Computed values

At the r2SCAN+rVV10 with HSE06 band edges level, RbH(100) (Fm-3m) with a GaSb(110) (F-43m) overlayer shows a valence band step from the substrate to the film of 0.246 eV and a conduction band step from the substrate to the film of -3.04 eV.
According to r2SCAN+rVV10 with HSE06 band edges, CsPbBr3(010) (Pnma) with a PrOI(001) (P4/nmm) overlayer (remark: 4f levels left out) has a valence band step from the substrate to the film of -1.31 eV and a conduction band step from the substrate to the film of 1.34 eV.
At the r2SCAN+rVV10 with HSE06 band edges level, InGaSb2(001) (P-4m2) [zincblende (100)] with a KBr(100) (Fm-3m) overlayer, coincidence cell 2 shows a valence band step from the substrate to the film of -3.47 eV and a conduction band step from the substrate to the film of 1.93 eV.
At the r2SCAN+rVV10 with HSE06 band edges level, BaTiO3(11-20) (R3m) with a LiBr(110) (Fm-3m) overlayer, coincidence cell 2 shows a valence band step from the substrate to the film of -0.503 eV and a conduction band step from the substrate to the film of 1.96 eV.
At the r2SCAN+rVV10 with HSE06 band edges level, MgTe(11-20) (P63mc) with a La2O2S(01-11) (P-3m1) overlayer shows a valence band step from the substrate to the film of -1.00 eV and a conduction band step from the substrate to the film of -0.0320 eV.
At the r2SCAN+rVV10 with HSE06 band edges level, WS2(0001) (P63/mmc) with a MgF2(100) (P42/mnm) overlayer, coincidence cell 2 shows a valence band step from the substrate to the film of -5.69 eV and a conduction band step from the substrate to the film of 2.43 eV.
At the r2SCAN+rVV10 with HSE06 band edges level, Cu3NbSe4(100) (P-43m) with a Bi2Al4O9(001) (Pbam) overlayer shows a valence band step from the substrate to the film of -1.33 eV and a conduction band step from the substrate to the film of 0.386 eV.
At the r2SCAN+rVV10 with HSE06 band edges level, CrGeTe3(0001) (R-3) with a Ge(111) (Fd-3m) overlayer shows a valence band step from the substrate to the film of 0.422 eV.
According to r2SCAN+rVV10 with HSE06 band edges, CuGaSe2(101) (I-42d) with a GeO2(110) (P42/mnm) overlayer has a valence band step from the substrate to the film of -3.27 eV and a conduction band step from the substrate to the film of -0.887 eV.
According to r2SCAN+rVV10 with HSE06 band edges, ZnCr2O4(100) (Fd-3m) with a SrS(100) (Fm-3m) overlayer has a valence band step from the substrate to the film of 1.23 eV and a conduction band step from the substrate to the film of 0.392 eV.
According to r2SCAN+rVV10 with HSE06 band edges, CuInSe2(110) (I-42d) with a CaSnO3(001) (Pnma) overlayer has a valence band step from the substrate to the film of -2.82 eV and a conduction band step from the substrate to the film of 0.651 eV.
At the r2SCAN+rVV10 with HSE06 band edges level, Zn3Mo2O9(001) (P21/m) with a TlBiTe2(0001) (R-3m) overlayer shows a valence band step from the substrate to the film of 2.68 eV and a conduction band step from the substrate to the film of -1.53 eV.
At the r2SCAN+rVV10 with HSE06 band edges level, BaSiO3(001) (P212121) with a RbF(100) (Fm-3m) overlayer shows a valence band step from the substrate to the film of -2.02 eV and a conduction band step from the substrate to the film of -0.735 eV.
At the r2SCAN+rVV10 with HSE06 band edges level, Te(10-10) (P3121) with a ZnSnAs2(101) (I-42d) overlayer shows a valence band step from the substrate to the film of 0.145 eV and a conduction band step from the substrate to the film of 0.377 eV.
According to r2SCAN+rVV10 with HSE06 band edges, PbSe(100) (Fm-3m) with a ZnTe(100) (F-43m) overlayer, coincidence cell 2 has a valence band step from the substrate to the film of 0.0217 eV and a conduction band step from the substrate to the film of 1.74 eV.
According to r2SCAN+rVV10 with HSE06 band edges, Fm-3m MnSe(100) on Fm-3m MnS(100) has a valence band step from the substrate to the film of 0.709 eV and a conduction band step from the substrate to the film of 0.0864 eV.
According to r2SCAN+rVV10 with HSE06 band edges, F-43m AlSb(110) on Pnma SrCaSi(100) has a valence band step from the substrate to the film of -0.141 eV and a conduction band step from the substrate to the film of 0.572 eV.
According to r2SCAN+rVV10 with HSE06 band edges, ZrSe2(0001) (P-3m1) with a TiO2(101) (I41/amd) overlayer has a valence band step from the substrate to the film of -2.45 eV and a conduction band step from the substrate to the film of 0.300 eV.
At the r2SCAN+rVV10 with HSE06 band edges level, Rb2TeCl6(111) (Fm-3m) with a Cs2ZrCl6(111) (Fm-3m) overlayer shows a valence band step from the substrate to the film of -1.42 eV and a conduction band step from the substrate to the film of 0.428 eV.
According to r2SCAN+rVV10 with HSE06 band edges, Fm-3m CrN(100) on C2/c CaGa4O7(100) has a valence band step from the substrate to the film of 2.05 eV and a conduction band step from the substrate to the film of -0.816 eV.
According to r2SCAN+rVV10 with HSE06 band edges, Te(10-10) (P3121) with a Ga2O3(100) (C2/m) overlayer has a valence band step from the substrate to the film of -3.53 eV and a conduction band step from the substrate to the film of 0.225 eV.
According to r2SCAN+rVV10 with HSE06 band edges, CuAlO2(10-10) (P63/mmc) with a MgO(100) (Fm-3m) overlayer has a valence band step from the substrate to the film of -0.120 eV and a conduction band step from the substrate to the film of 3.07 eV.
At the r2SCAN+rVV10 with HSE06 band edges level, Fm-3m LiF(100) on R-3m NaLuS2(10-14) shows a valence band step from the substrate to the film of -4.92 eV and a conduction band step from the substrate to the film of 3.68 eV.
According to r2SCAN+rVV10 with HSE06 band edges, AlInP2(001) (P-4m2) [zincblende (100)] with a MgO(100) (Fm-3m) overlayer, coincidence cell 3 has a valence band step from the substrate to the film of -2.10 eV and a conduction band step from the substrate to the film of 2.41 eV.
According to r2SCAN+rVV10 with HSE06 band edges, TiCoSb(100) (F-43m) with a BaZrO3(100) (Pm-3m) overlayer, coincidence cell 2 has a valence band step from the substrate to the film of -2.50 eV and a conduction band step from the substrate to the film of 0.782 eV.
At the r2SCAN+rVV10 with HSE06 band edges level, AgTcO4(001) (I41/a) with a ZnS(100) (F-43m) overlayer shows a valence band step from the substrate to the film of 1.36 eV and a conduction band step from the substrate to the film of 2.25 eV.
At the r2SCAN+rVV10 with HSE06 band edges level, Ge(100) (Fd-3m) with a KZnF3(100) (Pm-3m) overlayer shows a valence band step from the substrate to the film of -4.12 eV and a conduction band step from the substrate to the film of 1.59 eV.
According to r2SCAN+rVV10 with HSE06 band edges, Ba3V2O8(0001) (R-3m) with a Na2Te(111) (Fm-3m) overlayer has a valence band step from the substrate to the film of 3.24 eV and a conduction band step from the substrate to the film of 0.619 eV.
According to r2SCAN+rVV10 with HSE06 band edges, SrS(100) (Fm-3m) with a Ba2ZrO4(001) (I4/mmm) overlayer has a valence band step from the substrate to the film of -1.36 eV and a conduction band step from the substrate to the film of -0.165 eV.
At the r2SCAN+rVV10 with HSE06 band edges level, Al2O3(0001) (R-3c) with an AlAs(111)A (F-43m) overlayer shows a valence band step from the substrate to the film of 3.10 eV and a conduction band step from the substrate to the film of -3.12 eV.
At the r2SCAN+rVV10 with HSE06 band edges level, Ca3BiN(110) (Pm-3m) with a LaYO3(100) (Pnma) overlayer shows a valence band step from the substrate to the film of -4.28 eV and a conduction band step from the substrate to the film of 1.37 eV.
According to r2SCAN+rVV10 with HSE06 band edges, PrOBr(001) (P4/nmm) with a BaSnO3(100) (Pm-3m) overlayer, coincidence cell 2 (remark: 4f levels left out) has a valence band step from the substrate to the film of 1.30 eV and a conduction band step from the substrate to the film of -1.49 eV.